Simulation summary

At the PET-OMat-S (machine-learned potential) level, Cd1 Cu3 Mg2 O6 (P3m1) shows a lowest optical phonon frequency at Γ (imaginary shown as negative) of -186.5 cm⁻¹. According to EAM (force field), hcp Ag (P63/mmc) (+1.5% biaxial strain in the (0001) plane) has a lowest optical phonon frequency at Γ (imaginary shown as negative) of 81.22 cm⁻¹. According to PET-OMat-S (machine-learned potential), Cu1 Na1 Se1 (P4/nmm) has a lowest optical phonon frequency at Γ (imaginary shown as negative) of 33.45 cm⁻¹. According to PBEsol+U, Ba2 O6 Sn1 Zr1 (P4/mmm) has a lowest optical phonon frequency at Γ (imaginary shown as negative) of 83.47 cm⁻¹.